Formula  System  Theory  Remark  Cl-Mg distance in the product between the atoms that were meant to bond [Å]
MgF2 (110)  ligand transfer F* + SiCl2(CH3)2 → Cl* + SiFCl(CH3)2, which hands Cl to a top Mg atom (originally bonded to 5 F), lateral cell area of 1.58 nm²  r2SCAN+rVV10  the ligand ends on another atom  3.78